bare (110) face of NiAl, F atom (bonded to 2 Al of the surface) of reacted hexafluorobutadiene (split into 2 × F (on Al) and C4F4 (on Al and Ni)), at a coverage of 1.08/nm² by PBEsol ΔSCF on r2SCAN+rVV10 geometries (remark: its lab check passed, but had no case like this; other products may be lower) -> E_B(F 1s) (E_F = 0, calibrated to one experimental line) 684.96 eV